First-principles data

With revPBE, we obtain for Ga4N3As (Cm) an electronic density of states near the Fermi level (within about 0.2 eV) of 0.082 states/eV per atom.
Calculations on NiCu3Al4 (P4/mmm) with LDA yield an electronic density of states near the Fermi level (within about 0.2 eV) of 0.234 states/eV per atom.
With PBE, we obtain for Co2MoVP4 (P-6m2) (+3% uniaxial strain along [0001], other dimensions held) an electronic density of states near the Fermi level (within about 0.2 eV) of 0.486 states/eV per atom, a total energy per atom referenced to zero strain of 12.49 meV/atom and a uniaxial tensile stress (negative in compression) of 9.816 GPa.
Calculations on AgCu2AuSn2 (I4mm) with PBE yield an electronic density of states near the Fermi level (within about 0.2 eV) of 0.332 states/eV per atom.
With PBE, we obtain for NaTiNBr (R3m) ((11-20)-plane biaxial strain: +2%, cell clamped out of plane) (remark: doubtful) an electronic density of states near the Fermi level (within about 0.2 eV) of 0.319 states/eV per atom and a spin polarisation of the electronic states near the Fermi level of 66.40 %.
With WC, we obtain for NaTi2CAs (P4mm) (remark: doubtful) an electronic density of states near the Fermi level (within about 0.2 eV) of 0.423 states/eV per atom.
Calculations on Cu2TlSe2 (I4/mmm) with PBE yield an electronic density of states near the Fermi level (within about 0.2 eV) of 0.458 states/eV per atom.
With r²SCAN+rVV10, we obtain for Zr4C3N (Pm-3m) (using the Ti4C3N cell parameters) an electronic density of states near the Fermi level (within about 0.2 eV) of 0.164 states/eV per atom.